| Formula | System | Method | Remark | Result |
|---|---|---|---|---|
| amorphous Al2O3 with 7.2 OH per nm² | reaction O-H* + WCl5 → O-WCl4* + HCl at a full inhibitor layer of bis(dimethylamino)dimethylsilane (bound by SiMe2(NMe2)2 + H* → SiC4H12N* + C2H7N; 1.8 per nm²), less one molecule per cell,, 1.11 nm² cell, gas at 10 Pa | transition-state theory on optB88-vdW//r2SCAN+rVV10 | not checked against measurements; one patch of a glass that a learned potential made; the slab has a lower form; with estimated vibrations | log10 of the net rate per site in s⁻¹, ignoring competing reactions (250 °C) 4.1; log10 of the net rate per site in s⁻¹, ignoring competing reactions (400 °C) 4.0; log10 of the net rate per site in s⁻¹, ignoring competing reactions (550 °C) 4.0 |
| amorphous Si₂N₂O slab bearing NH₂ (1.7 nm⁻²), OH (3.4 nm⁻²) and NH (3.4 nm⁻²) | reaction Mo(CO)6 → Mo(CO)5* + CO, 1.18 nm² cell, gas at 10 Pa | transition-state theory on ωB97M-V//r2SCAN+rVV10 | r2SCAN+rVV10 missed its lab check on sticking probabilities; its edge-sharing tetrahedra may be unusually reactive; one patch of a glass that a learned potential made; the slab has a lower form | log10 of the net rate per site in s⁻¹, ignoring competing reactions (150 °C) -7.2; log10 of the net rate per site in s⁻¹, ignoring competing reactions (250 °C) -5.8; log10 of the net rate per site in s⁻¹, ignoring competing reactions (350 °C) -4.8; log10 of the net rate per site in s⁻¹, ignoring competing reactions (450 °C) -4.1 |
| clean TiN(100) | reaction C4H12NSi* + H2O → C4H13NOSi + H* at a full inhibitor layer of bis(dimethylamino)dimethylsilane (bound by SiMe2(NMe2)2 → SiC4H12N* + C2H6N*; 1.1 per nm²), 1.78 nm² cell, gas at 10 Pa | transition-state theory on r2SCAN+rVV10 | this method missed its lab check on layers' densities and losses; from a constrained structure, not a true saddle; its electronic state is in doubt; with estimated vibrations | log10 of the net rate per site in s⁻¹, ignoring competing reactions (150 °C) -18.8; log10 of the net rate per site in s⁻¹, ignoring competing reactions (250 °C) -14.6; log10 of the net rate per site in s⁻¹, ignoring competing reactions (350 °C) -11.7; log10 of the net rate per site in s⁻¹, ignoring competing reactions (450 °C) -9.6 |
| monoclinic ZrO₂(1̄11), hydroxylated (4.5 bridging OH per nm²) | reaction O-[C5H13O2Si]* + Ru(EtCp)2 → O-Ru(EtCp)* + [C5H13O2Si]EtCp* (Ru(EtCp)2 = bis(ethylcyclopentadienyl)ruthenium) at a full inhibitor layer of trimethoxy(propyl)silane (bound by Si(nPr)(OMe)3 + H* → SiC5H13O2* + CH4O; 2.3 per nm²), less one molecule per cell,, 1.33 nm² cell, gas at 10 Pa | transition-state theory on HSE06-D3(BJ)//r2SCAN+rVV10 | not checked against measurements; the product can fall back, so it assumes a further step that takes 1 s; with estimated vibrations | log10 of the net rate per site in s⁻¹, ignoring competing reactions (150 °C) -47.1; log10 of the net rate per site in s⁻¹, ignoring competing reactions (250 °C) -40.1; log10 of the net rate per site in s⁻¹, ignoring competing reactions (350 °C) -36.1 |
| bare W(110) | reaction Hf(NMe2)4 → Hf(NMe2)3* + NMe2* (Hf(NMe2)4 = tetrakis(dimethylamido)hafnium) at a full inhibitor layer of 2,2,6,6-tetramethyl-3,5-heptanedione (enol) (bound by Hthd → C11H19O2* + ½ H2; 1.3 per nm²), 1.48 nm² cell, gas at 10 Pa | transition-state theory on rev-vdW-DF2//r2SCAN+rVV10 | not checked against measurements; the product can fall back, so it assumes a further step that takes 1 s; with estimated vibrations | log10 of the net rate per site in s⁻¹, ignoring competing reactions (150 °C) -22.5; log10 of the net rate per site in s⁻¹, ignoring competing reactions (250 °C) -22.0; log10 of the net rate per site in s⁻¹, ignoring competing reactions (350 °C) -21.6 |
| bare Mo(110) surface | reaction benzotriazole → C6H5N3* (with its ring open), 1.12 nm² cell, gas at 10 Pa | transition-state theory on r2SCAN+rVV10 | this method missed its lab check on sticking probabilities | log10 of the net rate per site in s⁻¹, ignoring competing reactions (150 °C) 4.4; log10 of the net rate per site in s⁻¹, ignoring competing reactions (250 °C) 4.3; log10 of the net rate per site in s⁻¹, ignoring competing reactions (350 °C) 4.3; log10 of the net rate per site in s⁻¹, ignoring competing reactions (450 °C) 4.3 |
| bare Ru(0001) surface | reaction [C4H9S]* + RuCp2 → C5H5* + [C4H9S]Ru(C5H5) (RuCp2 = bis(cyclopentadienyl)ruthenium) at a full inhibitor layer of butanethiol (bound by BuSH → C4H9S* + ½ H2; 5.7 per nm²), less one molecule per cell,, 1.57 nm² cell, gas at 10 Pa | transition-state theory on r2SCAN+rVV10 | not checked against measurements; from a constrained structure, not a true saddle; includes a rearrangement of the surface; the final products' energy is unknown; the top may be a constrained point on the way into the layer; with estimated vibrations | log10 of the net rate per site in s⁻¹, ignoring competing reactions (150 °C) -26.5; log10 of the net rate per site in s⁻¹, ignoring competing reactions (250 °C) -21.5; log10 of the net rate per site in s⁻¹, ignoring competing reactions (350 °C) -18.1 |
| a-SiO₂ slab with 4.1 surface OH per nm² | reaction O-[C5H15N2Si]* + HfCl4 → O-HfCl3* + [C5H15N2Si]Cl at a full inhibitor layer of tris(dimethylamino)(methyl)silane (bound by SiMe(NMe2)3 + H* → SiC5H15N2* + C2H7N; 1.4 per nm²), less one molecule per cell,, 1.45 nm² cell, gas at 10 Pa | transition-state theory on r2SCAN+rVV10 | not checked against measurements; one patch of a glass that a learned potential made; the slab has a lower form; with estimated vibrations | log10 of the net rate per site in s⁻¹, ignoring competing reactions (150 °C) -9.7; log10 of the net rate per site in s⁻¹, ignoring competing reactions (250 °C) -5.5; log10 of the net rate per site in s⁻¹, ignoring competing reactions (350 °C) -4.3 |
| bare Co(0001) surface | reaction MoO2Cl2 → MoO2Cl* + Cl* at a full inhibitor layer of acetylacetone (enol) (bound by Hacac → C5H7O2* + ½ H2; 2.7 per nm²), 1.47 nm² cell, gas at 10 Pa | transition-state theory on optB88-vdW//r2SCAN+rVV10 | not checked against measurements; from a constrained structure, not a true saddle; the adsorbed precursor is ionized, so this holds only at about one per cell; the product can fall back, so it assumes a further step that takes 1 s; the top may be a constrained point on the way into the layer; with estimated vibrations | log10 of the net rate per site in s⁻¹, ignoring competing reactions (250 °C) -8.3; log10 of the net rate per site in s⁻¹, ignoring competing reactions (400 °C) -9.4; log10 of the net rate per site in s⁻¹, ignoring competing reactions (550 °C) -10.1 |
| amorphous Ta2O5 with 4.7 OH per nm² | reaction [C2H3O2]* + MoCl5 → Cl* + [C2H3O2]MoCl4* at a full inhibitor layer of acetic acid (bound by AcOH + OH* → C2H3O2* + H2O; 3.9 per nm²), less one molecule per cell,, 1.27 nm² cell, gas at 10 Pa | transition-state theory on rev-vdW-DF2//r2SCAN+rVV10 | not checked against measurements; a higher saddle may lie on the way; an unconfirmed saddle; in the adsorbed product the ligand only bridges to the surface; one patch of a glass that a learned potential made; other bonds change too; the product can fall back, so it assumes a further step that takes 1 s; the slab has a lower form; with estimated vibrations | log10 of the net rate per site in s⁻¹, ignoring competing reactions (250 °C) -2.1; log10 of the net rate per site in s⁻¹, ignoring competing reactions (400 °C) -4.1; log10 of the net rate per site in s⁻¹, ignoring competing reactions (550 °C) -5.7 |
| Cu2O(100) with 5.6 bridging OH per nm² (a model of copper's native oxide) | reaction O-H* + Ru(cymene)(chd) → O-Ru(chd)(cymene·H)* (Ru(cymene)(chd) = (1,3-cyclohexadiene)(p-cymene)ruthenium), 1.43 nm² cell, gas at 10 Pa | transition-state theory on optB88-vdW//r2SCAN+rVV10 | r2SCAN+rVV10 missed its lab check on sticking probabilities; a lower path may exist; crowded by its periodic images; the product can fall back, so it assumes a further step that takes 1 s; with estimated vibrations | log10 of the net rate per site in s⁻¹, ignoring competing reactions (150 °C) -17.6; log10 of the net rate per site in s⁻¹, ignoring competing reactions (250 °C) -16.8; log10 of the net rate per site in s⁻¹, ignoring competing reactions (350 °C) -16.7; log10 of the net rate per site in s⁻¹, ignoring competing reactions (450 °C) -16.7 |
| amorphous Si₃N₄ surface with 4.3 NH₂ nm⁻² and 4.3 NH nm⁻² | reaction [CH3O3S]* + HfCl4 → Cl* + [CH3O3S]HfCl3 at a full inhibitor layer of methanesulfonic acid (bound by MeSO3H + NH2* → CH3SO3* + NH3; 3.4 per nm²), 1.16 nm² cell, gas at 10 Pa | transition-state theory on optB88-vdW//r2SCAN+rVV10 | not checked against measurements; from a constrained structure, not a true saddle; its edge-sharing tetrahedra may be unusually reactive; one patch of a glass that a learned potential made; the slab has a lower form; with estimated vibrations | log10 of the net rate per site in s⁻¹, ignoring competing reactions (150 °C) -10.7; log10 of the net rate per site in s⁻¹, ignoring competing reactions (250 °C) -6.5; log10 of the net rate per site in s⁻¹, ignoring competing reactions (350 °C) -5.4 |
| bare Cu(111) | reaction HfCp(NMe2)3 → Hf(C5H5)(NMe2)2* + NMe2* (HfCp(NMe2)3 = (cyclopentadienyl)tris(dimethylamido)hafnium) at a full inhibitor layer of benzotriazole (bound by benzotriazole → C6H4N3* + ½ H2; 4.7 per nm²), less one molecule per cell,, 1.48 nm² cell, gas at 10 Pa | transition-state theory on r2SCAN+rVV10 | not checked against measurements; a surface atom is drawn up, over an unknown barrier; from a constrained structure, not a true saddle; the final products' energy is unknown; the inhibitors move aside, over an unknown barrier; with estimated vibrations | log10 of the net rate per site in s⁻¹, ignoring competing reactions (150 °C) -34.6; log10 of the net rate per site in s⁻¹, ignoring competing reactions (250 °C) -29.1; log10 of the net rate per site in s⁻¹, ignoring competing reactions (350 °C) -25.3 |
| a-HfO₂ slab with 6.7 surface OH per nm² | reaction O-H* + HfCp2Me2 → O-Hf(C5H5)Me2* + CpH (HfCp2Me2 = bis(cyclopentadienyl)dimethylhafnium) at a full inhibitor layer of aniline (bound by aniline + OH* → C6H6N* + H2O; 4.2 per nm²), 1.19 nm² cell, gas at 10 Pa | transition-state theory on r2SCAN+rVV10 | not checked against measurements; from a constrained structure, not a true saddle; one patch of a glass that a learned potential made; the final products' energy is unknown; with estimated vibrations | log10 of the net rate per site in s⁻¹, ignoring competing reactions (150 °C) -67.5; log10 of the net rate per site in s⁻¹, ignoring competing reactions (250 °C) -55.1; log10 of the net rate per site in s⁻¹, ignoring competing reactions (350 °C) -46.7 |
| amorphous MoO₃ with 4.1 OH/nm² (model of the native oxide on Mo) | reaction O-H* + Ru(tmm)(CO)3 → O-Ru(CO)3(tmm·H)* (Ru(tmm)(CO)3 = tricarbonyl(trimethylenemethane)ruthenium) at a full inhibitor layer of (dimethylamino)trimethylsilane (bound by SiMe3(NMe2) + H* → SiC3H9* + C2H7N; 2.7 per nm²), less one molecule per cell,, 1.46 nm² cell, gas at 10 Pa | transition-state theory on optB88-vdW//r2SCAN+rVV10 | not checked against measurements; a structure isn't fully relaxed; from a constrained structure, not a true saddle; one patch of a glass that a learned potential made; the product can fall back, so it assumes a further step that takes 1 s; with estimated vibrations | log10 of the net rate per site in s⁻¹, ignoring competing reactions (150 °C) -0.2; log10 of the net rate per site in s⁻¹, ignoring competing reactions (250 °C) -2.7; log10 of the net rate per site in s⁻¹, ignoring competing reactions (350 °C) -4.4 |
| Si(100)-(2×1):H with one H per dimer atom | reaction Si-H* + SiH4 → Si-SiH3* + H2, 1.18 nm² cell, gas at 10 Pa | transition-state theory on rev-vdW-DF2//r2SCAN+rVV10 | this method missed its lab check on sticking probabilities; with estimated vibrations | log10 of the net rate per site in s⁻¹, ignoring competing reactions (150 °C) -24.5; log10 of the net rate per site in s⁻¹, ignoring competing reactions (250 °C) -19.4; log10 of the net rate per site in s⁻¹, ignoring competing reactions (350 °C) -15.9; log10 of the net rate per site in s⁻¹, ignoring competing reactions (450 °C) -13.4 |